ScYAl2O6 (P-3m1)
functional: PBEsol
enthalpy of formation: -3.35 eV atom⁻¹

GeBiSbTe4 (Cm)
functional: r2SCAN
remark: doubtful: it includes the strain energy of another functional's geometry
enthalpy of formation: -0.13 eV atom⁻¹

TiVMnNi (P4mm)
functional: PET-OMat-S (machine-learned potential)
enthalpy of formation: -0.27 eV atom⁻¹

CaMn2PAs (P3m1)
functional: PBE
enthalpy of formation: -0.69 eV atom⁻¹

Li6SiWS8 (P-42m)
functional: PBE
enthalpy of formation: -0.99 eV atom⁻¹

CuCo4AlSe8 (F-43m)
functional: PBE
enthalpy of formation: -0.38 eV atom⁻¹

NbCr2Ta3C6 (P3)
functional: PBE
enthalpy of formation: 0.02 eV atom⁻¹

KLaHf2O6 (P4/mmm)
functional: SevenNet-l3i5 (machine-learned potential)
enthalpy of formation: -3.30 eV atom⁻¹

Mg2NbO4 (Imma)
functional: MACE-MPA-0 (machine-learned potential)
enthalpy of formation: -2.71 eV atom⁻¹

Ag4CrF7 (F-43m)
functional: PBE+U
enthalpy of formation: -1.80 eV atom⁻¹

Ga2Al2N3Sb (Pm)
functional: LDA
remark: doubtful: it includes the strain energy of another functional's geometry
enthalpy of formation: -0.73 eV atom⁻¹

LuYAl2O6 (P4/mmm)
functional: PBE
enthalpy of formation: -3.14 eV atom⁻¹

Pb3BPO3 (P63/mmc)
functional: SevenNet-0 (machine-learned potential)
enthalpy of formation: -1.15 eV atom⁻¹

Pd5NiGe3 (Amm2)
functional: WC
enthalpy of formation: -0.50 eV atom⁻¹

Cu2Ga2SSe3 (C2)
functional: PET-OMat-S (machine-learned potential)
enthalpy of formation: -0.50 eV atom⁻¹

TaPtSe4 (P2/m)
functional: rVV10
enthalpy of formation: -0.43 eV atom⁻¹

CrAl2F9 (P-3m1)
functional: PBE+U
enthalpy of formation: -3.59 eV atom⁻¹

Y3ScO6 (Cmc21)
functional: PBE
enthalpy of formation: -3.61 eV atom⁻¹

Sr2FeBiO6 (I4/mmm)
functional: PBE+U
enthalpy of formation: -2.23 eV atom⁻¹

InGa2AlP4 (P-4m2)
functional: BLYP
enthalpy of formation: -0.50 eV atom⁻¹

AuSn3 (I4/mmm)
functional: PBEsol
enthalpy of formation: 0.01 eV atom⁻¹

V3WS8 (Imm2)
functional: PBE+D3(BJ)
enthalpy of formation: -0.97 eV atom⁻¹

MgCd2ZnS4 (P3m1)
functional: revPBE
enthalpy of formation: -0.87 eV atom⁻¹

MgCdZn2O4 (P3m1)
functional: PBEsol
enthalpy of formation: -1.64 eV atom⁻¹